Computed values

At the HSE06 on r²SCAN+rVV10 geometries level, sphalerite-structure GaN:(Sr,Ge) with 25 at.% Sr and 25 at.% Ge relative to all cations (fully relaxed, single Ga24Sr12Ge12N48 SQS) (remark: not checked against measurements) shows an E_VBM − E_VBM(wurtzite), aligned at the anions of 0.09 eV and a conduction band edge position relative to the wurtzite conduction band edge, aligned at the anions of -0.10 eV.

According to DD-PBE0 on HSE06 geometries, the complex formed by an Y dopant on an Al site and interstitial H in wurtzite aluminum nitride (No. 186) (charge 0, spin 1/2, about Cs symmetry, nucleus: N with 3 Al at 1.87 Å and 1 Y at 2.22 Å, 2.28 Å from the atom with the most spin) (remark: this charge is never the stable one) has an isotropic part of the nitrogen-14 hyperfine tensor of 5.62 MHz, a ¹⁴N dipolar HFCC A_dip (A∥ = A_iso + 2A_dip) of 2.41 MHz, a C_Q(¹⁴N) of -1.03 MHz and a site spin magnetisation (Voronoi-cell integration) of 0.041 electrons.

According to r²SCAN molecular dynamics, one impact of a neutral 25 eV Ar atom on clean Cu(110) surface (normal incidence, impact parameter 1.25 Å to a topmost Cu and 1.01 Å to a second Cu 1.1 Å below the top, T = 0 K) (remark: one trajectory, not a mean) has a maximum depth d_max of Ar below the topmost host atom (negative above it) of -0.04 angstrom, a shortest distance reached between the projectile and any copper atom of 1.55 angstrom and a maximum recoil energy E_r,max of Cu slab atoms of 8.22 eV.

According to RPBE ΔSCF on r²SCAN+rVV10 geometries, an O atom (in C3H7O; bonded to C, and to 3 Ti of the surface) of reacted iPrOH (split into C3H7O (on Ti) and H (on Ti)) on clean Ti(0001) surface (surface concentration Γ = 0.84 nm⁻²) (remark: its lab check passed, but had no case like this; other products may be lower) has an E_B(O 1s) (E_F = 0, calibrated to one experimental line) of 532.18 eV.

According to DD-PBE0 on r²SCAN+rVV10 geometries, Zn/Ta-substituted SrZrO3 in the perovskite structure (1 Zr-site Zn and 2 Zr-site Ta per 8 f.u.) (minimum-energy configuration among those examined, no residual stress, sp. gr. P-1) (remark: not checked against measurements) has a calculated band gap of 4.62 eV.

According to HSE06, a Tc dopant on a Mg site in cubic magnesium oxide (No. 225) (charge 0, spin 1/2, about D4h symmetry, nucleus: Tc with 6 O at 2.15 to 2.21 Å, part of the defect and with the most spin) (remark: transition-metal guests' couplings missed their lab check; the orbital term is left out, and may be large) has an a_iso for technetium-99 of -361 MHz and a ⁹⁹Tc dipolar hyperfine constant b (A∥ = a + 2b) of -132 MHz.

According to r2SCAN, Co (P63/mmc) (in shear on (10-10) along [0001], other stresses relaxed) has a τ_true(γ = 1.4%) of 0.92 GPa, a τ_true(γ = 3.5%) of 2.16 GPa, a τ_true(γ = 5.2%) of 3.01 GPa, a τ_true(γ = 6.1%) of 3.36 GPa, a τ_true(γ = 7%) of 3.67 GPa and a τ_true(γ = 7.9%) of 3.86 GPa.

According to CCSD(T) with measured sublimation enthalpies and rev-vdW-DF2's formation energy of the solid, the reaction Cu(hfac)(vtms)(g) + 3 [Al(CH3)2Cl]2(g) → CuAl2(s) + Al(hfac)(CH3)2(g) + 3 Al(CH3)Cl2(g) + vtms(g) + 7/3 CH3CCH(g) + 35/6 H2(g) (hfac: hexafluoroacetylacetonate, vtms: vinyltrimethylsilane, SiC5H12) has an enthalpy change of the reaction at 298 K of 8.24 eV.

According to r²SCAN-D4/SMD//B3LYP-D4, the Ge(GeH3)3-H germanium model cluster with its Ge-H bond oxidized by H2O2 + HF in aqueous solution (+3 explicit H2O, [preassociated etchant] = 1 M, one-step oxidation) (remark: this method missed its lab check; B3LYP-D4 and ωB97M-V disagree, so the saddle may be misplaced; ωB97M-V's barriers for Ge and SiGe are far above those from measured etch rates) has a ΔG‡(25 °C, largest rise from reactants or any earlier minimum) of 74.0 kJ/mol and a log10 of the per-bond transition state theory rate in s⁻¹ at 25 °C with 1 M preformed etchant complex of -0.2.

At the binary-encounter-Bethe (BEB) theory on Hartree-Fock orbitals with an ωB97M-V threshold level, gaseous SiClBrI2 (name: bromochlorodiiodosilane) (remark: this method missed its lab check) shows a peak total electron-impact ionisation cross-section of 19.2 Å².

According to r2SCAN, an In atom (neighbours O at 2.08, 2.10, 2.10, 2.17 and 2.38 Å; nearest metal Ga at 3.05 Å; 4.98 Å from the defect) at an O vacancy holding one H (charge 0; as H on metal; the missing O was bonded to 1 In and 2 Ga; nearest metals Ga at 1.8 Å, Ga at 2.2 Å, In at 2.2 Å, Ga at 2.9 Å and Ga at 3.3 Å) in non-crystalline In-Ga oxide of metal composition In:Ga = 1:5 (remark: a learned potential made the glass; it may ionize in a larger cell; this form is never the stable one in HSE06) has a local s spin magnetization inside the PAW sphere of 0.007 electrons, a p-projected spin density integrated over the atomic PAW sphere of 0.002 electrons and a net spin of d character in the atom's projector augmented-wave sphere of 0.001 electrons.

According to PBE0-D3(BJ)//ωB97X-D3(BJ), the pre-reactive complex for gas-phase ligand exchange between ZnCl2 and SiH(CH3)3 to form ZnHCl and SiCl(CH3)3 (calculated as a singlet) (remark: not checked against measurements) has an enthalpy minus the summed enthalpies of the isolated reactants, all at 298 K of -38.2 kJ/mol.